Calculated properties

Crystal & Space group & System & Theory & Result \\
\hline
Sc3ZnAl2 & P4/mmm & +3% biaxial strain in the (110) plane & HSEsol & calculated band gap 0.00 eV \\
ZrRhPdAu & Pmmm & +1.6% strain along [010], no Poisson relaxation & r²SCAN & lowest zone-centre optic mode frequency (negative when imaginary) 108.9 1/cm \\